Simulation summary

monoclinic SnCSi10 in Pm
functional: PBEsol
remark: doubtful: it includes the strain energy of another functional's geometry
mixing energy relative to SnSi5 and CSi5 in the P3m1 structure: -16.80 meV per atom